DFT results

HSE06 gives the (010) face of LaCuO₃ (Ama2, No. 40) (12.7 Å film) a calculated smallest direct gap of 2.432 eV.

HSE06 predicts that Si₂C (Cm, No. 8) has a density of states within about 0.4 eV of the Fermi level of 0.087 states/eV per atom.

r²SCAN+rVV10 predicts that an ultrathin sheet of GeBi₂S₂Te₂ (R3m, No. 160) (2 layers) has a mean distance to the nearest neighbour of 2.871 Å, a height between the outermost atoms of 24.25 Å and a mean spacing of the layers of 13.64 Å.

HSE06 gives a V_Ge× center (4-fold site) in Sr₂Au₄Ge₃As (P-4m2, No. 115) (30-atom cell) a density of states within about 0.4 eV of the Fermi level of 0.331 states/eV per atom.

AM05 predicts that the (101) surface of Sr6Sb3O2 (I4/mmm) (14.6 Å film) has a density of states within about 0.2 eV of the Fermi level of 0.584 states/eV per atom.

HISS predicts that the (11-20) face of TiNiAl₂ (P3m1, No. 156) (8.4 Å film) has a density of states within about 0.2 eV of the Fermi level of 0.451 states/eV per atom.

PBEsol gives a Cd_Ge center in Ti₅Ge₃ (P6₃/mcm, No. 193) (1 in 12) a substitution energy of 2.66 eV.

HISS predicts that an ultrathin sheet of NpSeO₅ has a calculated gap between filled and empty levels of 4.712 eV and a largest spin moment on one atom of 0.795 μB.

PBEsol predicts that Sc₂NS (P6₃/mmc, No. 194) has a density of states within about 0.4 eV of the Fermi level of 0.353 states/eV per atom.

PBEsol+DMFT gives the (110) surface of MnPt2Al (P4/mmm) (12.1 Å film) (remark: not the ground state) a largest lasting moment of a d shell in the paramagnet of 4.198 μB and a largest instantaneous moment of a d shell of 4.263 μB.

PBEsol predicts that a Fe_Pt center (next to 8 Nb and 4 Pt) in Nb₂Pt₃ (C2/m, No. 12) (1 in 21) has a substitution energy of 1.67 eV.

PBEsol gives a V_Al× center (9-fold site) in Ta₅Al₃ (Fmmm, No. 69) (32-atom cell) a density of states within about 0.4 eV of the Fermi level of 0.567 states/eV per atom.

PBEsol predicts that the (100) face of RbAgO₂ (C2/c, No. 15) (13.1 Å film) has an ionization energy of 4.89 eV.

HSE06 gives the (001) face of MnGaGe (I4/mmm, No. 139) (17.2 Å film) a calculated band gap of 0.00 eV.

HSE06 predicts that a V_Ni× center (site 1 of 3) in La₂Ni₄GeSi₃ (P-4m2, No. 115) (30-atom cell) has a density of states within about 0.4 eV of the Fermi level of 0.426 states/eV per atom.

r²SCAN gives a V_Mg× center in MgHgS₂ (R-3m, No. 166) (28-atom cell, from the pure elements) a formation energy of 6.27 eV.

HSE06 predicts that a neutral Ag-on-La antisite (next to 3 Ag and 4 Pd) in La4PdAg3 (Pmm2) (32-atom cell) has a density of states within about 0.4 eV of the Fermi level of 0.749 states/eV per atom.

r²SCAN+rVV10 gives HfCoSi₂ (Cmcm, No. 63) a density of states within about 0.2 eV of the Fermi level of 0.376 states/eV per atom.

PBEsol gives Fe2Co4InGa (P4/mmm) a volume of 11.9 Å³ per atom.

HISS predicts that the (110) face of Pb₄CdS₅ (I4, No. 79) (19.4 Å film) has an ionization energy of 5.07 eV.

HSE12 predicts that Sn₂PtSe₆ (P-31m, No. 162) has a calculated band gap of 1.74 eV.

r²SCAN gives the (10-10) surface of AgCuF6 (R-3) (6.1 Å film) a mean distance to the nearest neighbour of 1.858 Å, a distance between the film's outermost nuclei of 6.718 Å and a shortest distance between two atoms of 1.726 Å.

HSE06 gives the (001) surface of Ti3Ga (Pmmn) (10.2 Å film) a work function of 4.03 eV.

HSE06 gives the (11-20) face of Eu₂PI (R-3m, No. 166) (8.5 Å film) (remark: doubtful) an electron affinity of 2.41 eV.

r²SCAN+D4 predicts that a neutral Mg vacancy (site 2 of 2) in Mg3Cd3Zn2Se8 (P-4) (32-atom cell) (remark: doubtful: the moment doesn't fit the electron count, so bands are partly filled on this k-mesh) has a net spin moment of the cell of 1.876 μB and a largest spin moment on one atom of 0.281 μB.

r²SCAN gives the (001) face of Ti₃SiC (Pnma, No. 62) (5.9 Å film) a mean distance to the nearest neighbour of 2.175 Å, a distance between the film's outermost nuclei of 4.775 Å and a shortest distance between two atoms of 2.021 Å.

r²SCAN predicts that the (100) face of MnBiS₂Br (C2/m, No. 12) (6.2 Å film) (remark: not the ground state) has an ionization energy of 4.25 eV.

r²SCAN gives a Pb_Se× center (site 2 of 5) in Pb₂Sn₄Se₅Te (P3m1, No. 156) (36-atom cell, from the pure elements) (remark: doubtful: the cells may differ in a second way, such as a distortion that only some of them made, so their differences needn't come from the stated change) a formation energy of 2.44 eV.

r²SCAN gives the (110) face of Rh₂CoAl (Fm-3m, No. 225) (4.2 Å film) a work function of 4.77 eV.

r²SCAN gives the (11-20) face of IrCo₂NiGa₄ (R-3m, No. 166) (6.2 Å film) a magnetic moment of 0.30 μB per atom.

Stillinger-Weber (force field) gives Hg₄ZnCd₅S₆Te₄ (Cm, No. 8) a transverse speed of sound in a polycrystal of 1.960 km/s and an elastic Debye temperature of 215.7 K.

LDA predicts that the (010) face of SrMg₅In₆ (Cmmm, No. 65) (21.2 Å film) has a work function of 3.67 eV.